When an O adlayer on a monolayer Tc film atop Pt on the Pd(111) substrate is calculated with HSE06 (our DFT code, cutoff ev: 520, free layers: 2, k points: 16, layers: 4), the O adsorption energy at 1/4 ML coverage is -3.96 eV and the work function change at 1/4 ML is -0.21 eV. When a (10-15) grain boundary in Ru, second form, with O in hole 2 is calculated with LDA (VASP, on a learned potential's structure, mesh ang: 32), the segregation energy per point defect is -2.25 eV. When oxygen adsorbed on a single atomic layer of rhodium on ruthenium (0001) after a dose of 100 langmuir of O$_{2}$ at 600 kelvin is calculated with r2SCAN (VASP), the incremental adsorption energy per atom for the last O atoms is -1.16 eV and the ⟨E$_{ads}$(O)⟩ is -1.70 eV. When Si(SiH$_{3}$)$_{2}$ insertion into H$_{3}$Si-OSiH$_{3}$ is calculated with CCSD(T) at the basis limit, the barrier to insertion is -28.37 kJ mol⁻¹ and the ΔE$_{r}$ is -208.52 kJ mol⁻¹. We ran r2SCAN (CP2K, on a learned potential's structure) on the silicon atom jump along Si(0)–Si(II)–O at entry 30 (2.35 Å Si–Si bond, 144° Si–O–Si angle) of a rough interface between Si(001) and SiO$_{2}$ and found that its formation energy referenced to the atom in crystalline Si is 4.75 eV. When the tin impurity occupying silicon site 3 in plane 3, surrounded by 4 Si, at an amorphous Ni$_{0.50}$Si$_{0.50}$ contact on silicon (sample 4) is calculated with r2SCAN (VASP, relaxed, cells: 2, spin orbit: False), the impurity segregation energy from the bulk is -0.12 eV, the shift in the Schottky barrier for electrons is -0.026 eV and the volume change on adding the dopant is 7.05 Å3. We ran HSE06 (VASP, on relaxed structures, cutoff ev: 550, fock grid: Normal) on the argon atom migrating along the Si⁰–Si³⁺–O linkage at a thick (001) Si–SiO$_{2}$ boundary (entry 7 of model F, Si–Si = 2.35 Å, Si–O–Si = 131°) and found that its formation energy referenced to the atom in crystalline Si is -5.87 eV. We ran LDA (Quantum ESPRESSO, on a learned potential's structure, mesh ang: 32) on a Σ = 11 (113) CSL boundary in rhodium with one H atom in each of voids 1 and 2 and found that its segregation energy per point defect is -0.14 eV and its grain boundary energy (GBE) is 0.2 J m-2. When AlH insertion into H$_{3}$Ge-NH$_{2}$ is calculated with ωB97M-V (PySCF), the complex binding energy is 58.73 kJ mol⁻¹. We ran HSE06 + spin-orbit coupling on sample 17 of the Si/amorphous Ti$_{0.50}$Si$_{0.50}$ junction with Si replaced by P at site 7 of the film (neighbour shell of 7 Ti and 2 Si) and found that its impurity segregation energy from the bulk is -0.95 eV and its shift in the Schottky barrier for electrons is 0.120 eV. We ran HSE06 + spin-orbit coupling on substitutional P on Si site 1 (2 Ge and 2 Si neighbors) in layer 2 of the a-Ti$_{0.62}$(Si,Ge)0.38/Si$_{0.5}$Ge$_{0.5}$ interface (sample 2) and found that its impurity segregation energy from the bulk is -0.94 eV and its shift in the Schottky barrier for electrons is -0.306 eV. When the C-doped Cu Σ3(110) twist GB (dopant on the small-volume substitutional site) is calculated with r2SCAN, the segregation energy per point defect is -0.69 eV, the grain boundary energy (GBE) is 0.41 J m-2, the excess volume per unit grain boundary area is 0.444 Å and the specific resistance γ$_{R}$ is 0.507 fΩ m². When As for Si in plane 1 (site 2, with 2 Mo and 3 Si as neighbours) at a contact of amorphous Mo0.33Si0.67 on Si, sample 1 is calculated with r2SCAN (VASP, unrelaxed, k points: 4), the impurity segregation energy from the bulk is -0.31 eV and the shift in the Schottky barrier for electrons is -0.103 eV. We ran a tunnelling model on HSE06 + spin-orbit coupling on Sn for Ge in the film (site 1, with 4 Ni and 2 Si as neighbours) at a contact of amorphous Ni0.50(Si,Ge)0.50 on Si0.5Ge0.5, sample 2 and found that its log₁₀[ρ$_{c}$/(Ω cm²)] is -8.61. When the antimony impurity occupying silicon site 1 in plane 1, surrounded by 4 Si, at an amorphous Ti$_{0.50}$Si$_{0.50}$ contact on silicon (sample 20) is calculated with r2SCAN, the volume change on adding the dopant is 7.11 Å3, the post-dopant-removal residual energy is 0.00044 eV and the magnitude of the residual volume change after removing the dopant is 0.0014 Å3. We ran LDA (CP2K, on a learned potential's structure) on a Σ5(210) CSL boundary in Cu decorated with S at interstice no. 1 and found that its specific resistance γ$_{R}$ is 0.75 fΩ m².